Computed values

With rev-vdW-DF2//r2SCAN+rVV10, we obtain for XeF2 adsorbed on amorphous SiO2 with 4.1 OH per nm² (coverage 0.69 per nm², intact) (remark: the same calculation in r2SCAN+rVV10 missed its lab check; one small patch, and a learned potential made the glass; the surface is metastable, as it has a lower form; at best metastable, as a reacted form is lower in r2SCAN+rVV10) an adsorption energy (negative if bound) of -0.55 eV.
With ωB97M-V//ωB97X-D3(BJ), we obtain for the gas-phase dissociative electron attachment e⁻ + SnMeBr3 → SnBr3⁻ + CH3 (remark: not checked against measurements) a minimum energy thermochemically required for the reaction at 0 K of -1.22 eV.
Calculations on a surface Zn atom (bonded to 3 O, and to Cl of the adsorbate; 1.3 Å below the adsorbate-free surface's top heavy atom) beside intact adsorbed MoO2Cl2 on hydroxylated (0001) surface of wurtzite ZnO with 5.6 bridging OH groups per nm² (coverage 0.92 per nm²) with r2SCAN ΔSCF on r2SCAN+rVV10 geometries (remark: its lab check passed, but had no case like this; the slab has an unscreened polarization field; partly dissociated, with a bond stretched by over 18%; the slab's own field lowers the top's lines by roughly 0.2 eV against the substrate's; a bond of the surface opens) yield a Zn 2p3/2 CLS relative to the substrate component of 0.37 eV and an initial-state term of ΔE$_B$(Zn 2p3/2) relative to the substrate line of 0.31 eV.
With rev-vdW-DF2, we obtain for RhO(acac)* → RhO* + acac* on Rh(111) (acac: acetylacetonate) (remark: this method puts whole depositions too far uphill) a Δ$_r$E for separately adsorbed species of 0.71 eV.
With r²SCAN, we obtain for a Zn atom (bonded to 4 O; 3.44 Å from the defect) at interstitial H (charge +1; as a hydroxyl; nearest metals Zn at 2.5 Å, Zn at 2.7 Å, Zn at 2.8 Å, Ga at 2.8 Å and Ga at 3.1 Å) in amorphous Ga-Zn-O with Ga:Zn = 1:2 (remark: not checked against measurements; a learned potential made the glass; includes a lasting rearrangement of the glass; without the cell's charged background, about 0.2 eV higher per unit of positive charge; with the core hole its sign may differ) a Zn 1s binding energy shift in the initial-state approximation, relative to the Zn mean in the pristine film of 0.39 eV and an initial-state zinc 1s core-electron binding energy minus that of the same atom without the defect of 0.06 eV.
With HISS, we obtain for a Ga dangling bond (backed by two As and one O) with added F near the interface of Al2O3 on cation-terminated In0.5Ga0.5As(001) (0.4 Å into the In0.5Ga0.5As from interface 1, the upper cation-terminated (001) face of In0.5Ga0.5As against Al2O3) (remark: one site in one model; the site was built around H, so may be tight; a lower structure may be missing; not checked against measurements) an energy change upon passivation, with atoms supplied by or released as F$_2$ molecules and the Fermi energy at the center of the In$_{0.5}$Ga$_{0.5}$As bandgap (negative when exothermic) of -4.14 eV and a passivation reaction energy (negative if exothermic) from HF, releasing 1/2 H2 (Fermi level at mid-gap of In0.5Ga0.5As) of -1.10 eV.
With r2SCAN with semicore states, we obtain for an O atom (bonded to 1 In, 1 Ga and 1 Zn at 1.80 to 2.19 Å) in a-InGaZnO$_4$ obtained at a quenching rate of 3 K ps⁻¹ (defect-free, quenched sample 4) (remark: such values missed their lab check; a learned potential made the glass) a ¹⁷O NMR quadrupolar coupling parameter C_Q of -4.21 MHz.
With r2SCAN+rVV10, we obtain for an MFM capacitor of tetragonal (P4mm) KNbO$_3$ (001) with its Ru-terminated RuAl(001) top and bottom electrodes shorted (17 cation planes thick, ending in KO, CsCl-type RuAl strained to fit the film, abrupt single-domain model, planes counted from the interface that the polarization points away from) (remark: not checked against measurements; the electrode is strained by up to 5.8%) a mean Bader charge per cation in cation plane 7 of 0.83 e, a mean Bader charge per cation in cation plane 8 of 2.86 e, a mean Bader charge per cation in cation plane 9 of 0.83 e, a mean Bader charge per cation in cation plane 10 of 2.85 e, a mean Bader charge per cation in cation plane 11 of 0.83 e and a mean Bader charge per cation in cation plane 12 of 2.85 e.
Calculations on single-atom Br adsorbate on the W(110) facet with r2SCAN+rVV10//rev-vdW-DF2 (remark: the same calculation in rev-vdW-DF2 missed its lab check on binding energies) yield a free energy of adsorption with harmonic vibrational contributions at 200 °C and 10 Pa of -3.10 eV, a free energy of adsorption with harmonic vibrational contributions at 300 °C and 10 Pa of -2.90 eV and a free energy of adsorption with harmonic vibrational contributions at 400 °C and 10 Pa of -2.69 eV.
Calculations on substoichiometric polar Pca2_1 HfO$_2$ with uncompensated oxygen vacancies occupying 3.12% of the O sublattice ((001) film at 0% biaxial strain, Hf32O62 cell) with r2SCAN+rVV10 (remark: not checked against measurements) yield a unit-cell dimension a of 5.230 angstrom, a b-axis lattice constant of 5.015 angstrom and a c-axis length of 5.025 angstrom.
With PBE0-D3(BJ), we obtain for the gas-phase reaction Hf(iBu)(OMe)3 → Hf(OMe)3 + iBu (remark: not checked against measurements) a bond-breaking enthalpy at 298 K of 292.8 kJ mol⁻¹ and a reaction entropy ΔS$_r$ (298 K, 1 bar) of 226 J/(mol K).
Calculations on the reaction Hf(NMe2)4 → C8H23HfN4* + H* (by C-H scission; Hf(NMe2)4 = tetrakis(dimethylamido)hafnium) at a full inhibitor layer of aniline (bound by aniline → C6H6N* + ½ H2; 2.0 per nm²) on clean cobalt (0001) surface (1.47 nm² cell, gas at 10 Pa) with transition-state theory on rev-vdW-DF2//r2SCAN+rVV10 (remark: not checked against measurements; an unconfirmed saddle; assumes that the H is carried off; the inhibitors move aside, over an unknown barrier; with estimated vibrations) yield a base-10 logarithm of the per-site net rate in s⁻¹ at 150 °C, assuming no competing reactions of -3.1, a base-10 logarithm of the per-site net rate in s⁻¹ at 250 °C, assuming no competing reactions of -3.5 and a base-10 logarithm of the per-site net rate in s⁻¹ at 350 °C, assuming no competing reactions of -3.8.
Calculations on the elementary step SiClF* + * → SiF* + Cl* on tetragonal WSi$_2$(112) with Si termination with optB88-vdW//rev-vdW-DF2 (remark: not checked against measurements; the surface itself rearranges) yield a Δ$_r$E for separately adsorbed species of -0.07 eV.
With PBEsol ΔSCF on r2SCAN+rVV10 geometries, we obtain for a Si atom (bonded to N and 3 C) of intact adsorbed SiMe3(NMe2) on bare m-HfO$_2$($\bar{1}$11) surface (coverage 0.76 per nm²) (remark: its lab check passed, but had no case like this) a BE(Si 2p3/2) relative to E$_{vac}$ of the surface prior to adsorption (single-line experimental calibration) of 106.20 eV.
Calculations on an unsupported (011) nanosheet comprising 8 cationic layers of m-Hf$_{0.5}$Zr$_{0.5}$O$_2$ (P21/c) (Hf and Zr in alternate planes, with 3 × (O replaced by 2 F) on each face per 38 Å² cell) with r2SCAN+rVV10 (remark: not checked against measurements) yield an average bond distance in metal layer 1 counting from the face with the higher vacuum energy of 2.068 angstrom, an average bond distance in metal layer 2 counting from the face with the higher vacuum energy of 2.123 angstrom, an average bond distance in metal layer 3 counting from the face with the higher vacuum energy of 2.137 angstrom, an average bond distance in metal layer 4 counting from the face with the higher vacuum energy of 2.139 angstrom, an average bond distance in metal layer 5 counting from the face with the higher vacuum energy of 2.139 angstrom and an average bond distance in metal layer 6 counting from the face with the higher vacuum energy of 2.138 angstrom.
With LAK on r2SCAN geometries, we obtain for an In atom (bonded to 6 O; 3.01 Å from the defect) at interstitial H (charge -1; as H on metal; nearest metals Ga at 1.7 Å, Zn at 1.7 Å, In at 3.0 Å, Ga at 3.0 Å and In at 3.2 Å) in a-InGaZnO (In:Ga:Zn = 2:2:1) (remark: such values missed their lab check, which had only other elements; a learned potential made the glass; usually not the lowest form at this charge; includes a lasting rearrangement of the glass) a quadrupole coupling constant C_Q of ¹¹⁵In of -208 MHz.
Calculations on an isolated 1.38 nm thick (111) slab of aluminum (Al) (Fm$\bar{3}$m, No. 225) (6 atomic layers, 300 K, current along [10-1]) with r²SCAN (remark: not checked against measurements) yield a ballistic conductance per unit width of 24.9 G₀/nm, a ballistic Landauer conductance per cross-sectional area G/A of 1.40 ×10¹⁵ S/m², a (G$_{bal}$/A)/(G$_{bal}$/A)_bulk of 1.02 and a σ/σ$_{bulk}$ (same constant τ) of 0.842.
With ωB97M-V//ωB97X-D3(BJ), we obtain for the gas-phase dissociative electron attachment e⁻ + SiCl2(OMe2) → SiCl2⁻ + Me2O (remark: not checked against measurements) a minimum energy thermochemically required for the reaction at 0 K of -0.41 eV.
With r²SCAN, we obtain for W$_2$NiB$_2$ (Immm, No. 71) (r2SCAN structure, axes a < b < c) a G/A (ballistic) across (111) of 0.432 ×10¹⁵ S/m².
Calculations on Cl on F's site in rutile MgF2 (P42/mnm) with DD-RSH-CAM (remark: a charge may not be stable; the host's gap may be too wide) yield a trap level E$_t$ − E$_v$ (0/+1) of 4.58 eV and a trap depth E$_c$ − E$_t$ (0/+1) of 9.63 eV.
Calculations on the bcc Mo(110) / δ-Ni2Si(010) junction (listed from the bottom up, matched at 9:2 surface cells, strained by up to 2.4%, each crystal's close-packed rows turned from the last one's by 6°) with r²SCAN (remark: an idealized interface) yield a lower molybdenum net Bader charge per unit area of 2.7 e/nm² and a net Bader charge per unit area of the upper Ni$_2$Si of -2.7 e/nm².
With rev-vdW-DF2, we obtain for Ru in place of one Rh atom 0.8 Å below the Si-terminated MnP-type RhSi(011) surface (axes b < a < c) a h_Ru above the clean-surface top atomic plane of -0.84 angstrom, an off-site relaxation distance of ruthenium of 0.07 angstrom, a nearest Ru–Si separation of 2.37 angstrom, a nearest Ru–Rh separation of 2.81 angstrom, a Bader net atomic charge Q(Ru) of -0.73 e and a Δr$_{max}$ (host atoms) of 0.04 angstrom.
With RPBE, we obtain for Al cluster with 5 atoms on Mo(110) (lowest form found, unreacted with the surface) (remark: the same calculation in r2SCAN+rVV10 missed its lab check) a −E$_{form}$ per atom of the adsorbed cluster, relative to isolated adatoms (positive = stable) of 0.29 eV, a detachment energy of one atom to an isolated adatom of 0.31 eV, a formation energy per atom relative to the bulk metal of -0.67 eV, a cluster binding energy per atom with respect to atoms in vacuum (> 0 if bound) of 3.82 eV and a splitting energy into 3-atom + 2-atom adsorbed clusters of 0.46 eV.
Calculations on the gas-phase dissociative electron attachment e⁻ + PbOF → PbF⁻ + O with r2SCAN-D4//ωB97X-D3(BJ) (remark: not checked against measurements) yield a minimum energy thermochemically required for the reaction at 0 K of 1.82 eV.
With HSE06+rVV10 on r2SCAN+rVV10 geometries, we obtain for a single W adatom on suspended single-layer 1H-MoS$_2$ in which one vertical S pair is replaced by O (remark: the same calculation in r2SCAN+rVV10 missed its lab check; a lower state that displaces an atom of the sheet isn't counted) an E$_{bind}$ at the most favourable binding site, free-atom reference, positive when bound of 4.87 eV and an energy relative to an adatom on the pristine sheet at its deepest site of -3.03 eV.
Calculations on anatase TiO$_2$ (101) (bulk I41/amd, free-standing slab, 4 cation layers) (2×1 cell, with 2 HCl taken up on each face per 39 Å² cell) with one-shot HSE06 on r2SCAN+rVV10 orbitals and geometries (remark: not checked against measurements) yield a surface energy γ (mean of both faces, relative to the crystal and free HCl at 0 K) of -0.25 J/m² and a [E(slab + n HCl) − E(bare slab) − n E(HCl)]/n of -0.993 eV.
Calculations on gaseous SnH3(NH2) (name: amidotrihydridotin) with ωB97M-V//ωB97X-D3(BJ) (remark: not checked against measurements) yield a vertical IP of 9.57 eV and an adiabatic ionisation potential (AIP) of 8.76 eV.
Calculations on tetragonal (P42/nmc) Hf0.5Zr0.5O2 with Er on 18.8% of the cation sites and compensating vacancies on 4.69% of the O sites (stress-free, one quasi-random Hf13Zr13Er6O61 cell) with r2SCAN+rVV10 (remark: the tetragonal cell is distorted, and is tetragonal only on average; nearer to cubic than to tetragonal) yield an average volume per cation of 33.69 Å^3.
Calculations on the gas-phase reaction Ir(C2H4)2Cp → Ir(C2H4)Cp + C2H4 with optB88-vdW//PBE0-D3(BJ) (remark: not checked against measurements) yield a ΔH_298K of reaction of 192.7 kJ mol⁻¹.
With TASK on r2SCAN+rVV10 geometries, we obtain for a zero-bias MIM junction of FE Hf$_{0.5}$Zr$_{0.5}$O$_2$(001) (Pca2_1) with W(110) on both sides (8 cation planes thick, ordered alloy, bcc W strained to fit the film, abrupt single-domain model, polarization counted from cubic fluorite, with 1 O removed for each outermost cation at its top interface) (remark: not checked against measurements; such voltages were far off in lab checks, mostly with the wrong sign) a built-in voltage V$_{bi}$ (top minus bottom electron barrier, D = 0) of -0.82 V.
With r2SCAN+rVV10 on rescaled rev-vdW-DF2 geometries, we obtain for hydrogen interstitial in the subsurface region of IrSi(011) (Si-terminated) (axes b < a < c, 1.3 H atoms/nm², most stable site up to 2.15 Å deep) (remark: the same calculation in rev-vdW-DF2 missed its lab check on pure metals) a hydrogen absorption energy E$_{abs}$ referenced to gas-phase 1/2 H$_2$ (negative values are exothermic) of 0.65 eV and a relative energy vs. surface H of 1.17 eV.
With HSE06 + one-dimensional multiphonon theory, we obtain for a C vacancy (V$_{\mathrm{C}}$) in 4H-silicon carbide (on the quasi-cubic site of C, net spin 1 μB at charge -1 and 0 μB at charge -2) (remark: one charge is never the lowest (negative U); this level is far from its measurements; depends on where the coupling is taken; such values missed their lab check badly, and real capture can be far faster) a direct multiphonon electron capture cross-section at 300 K, charge state -1 of 3.7e-19 cm², a direct multiphonon electron capture cross-section at 150 K, charge state -1 of 7.2e-20 cm², a direct multiphonon electron capture cross-section at 450 K, charge state -1 of 7.3e-19 cm², a nonradiative electron capture coefficient at 300 K, direct multiphonon emission, for a center initially in charge state -1 of 7.3e-12 cm³/s and an apparent activation energy for thermally activated electron capture, from σ$_n$(T) near 300 K, capture at charge -1 of 0.05 eV.